Calculations on the recoil ejection of Cl from the surface of reconstructed amorphous InGaZnO4 with OH, plus 0.9 HCl per nm² (T = 0 K, cell area A = 1.16 nm², E_recoil = 4.817 eV, outward and ⊥ surface, outermost Cl bound to 1 surface In, single trajectory) with r²SCAN molecular dynamics (remark: a learned potential made the glass) yield an out-of-plane kinetic energy of the chlorine atom at 10.3 fs of 4.28 eV, an out-of-plane kinetic energy of the chlorine atom at 22.3 fs of 3.37 eV, an out-of-plane kinetic energy of the chlorine atom at 34.3 fs of 2.67 eV, an out-of-plane kinetic energy of the chlorine atom at 47.8 fs of 2.12 eV and an out-of-plane kinetic energy of the chlorine atom at 62.8 fs of 1.71 eV.